First-principles data

compound; symmetry; functional; result
BaSc2(P2O7)2; P-1, no. 2; r2SCAN shifted to the HSE06 gap; "refractive index n (λ → ∞) 1.61; optical dielectric constant 2.59; n at 589 nm 1.62; birefringence in the long-wavelength limit 0.027; refractive-index anisotropy at 589 nm 0.028; Abbe number Vd 65"
Cs2GaTiCl6; Immm, no. 71; r2SCAN+U+rVV10 shifted to the HSE06 gap; "refractive index n (λ → ∞) 1.89; optical dielectric constant 3.56; n at 589 nm 1.96; Abbe number Vd 15; lowest photon energy with direct absorption coefficient α_dir ≥ 1 μm⁻¹ 2.92 eV; calculated onset–gap separation (E_onset − E_gap) 0.14 eV"